Computed values

formula & case & method & remark & formation energy at the VBM for charge state -3 [eV] \\
\hline
defect chalcopyrite zinc thiogallate & S_Ga, growth environment most conducive to this defect, lattice site 2c (0, 0.5, 0.25) & r2SCAN with HSE06 band edges & further charges may be stable & 10.31 \\